Simulation summary

Calculations on oxygen vacancy in low-density amorphous InGaZnO$_{4}$ (4.75 g/cm³) (168-atom sample no. 5, Fermi level at the conduction band minimum, against ½O2) with DD-PBE0 (remark: a learned potential made the glass; not checked against measurements) yield a formation energy at the most stable site (charge +2) of 4.46 eV and a formation energy at the most stable site (charge 0) of 2.72 eV.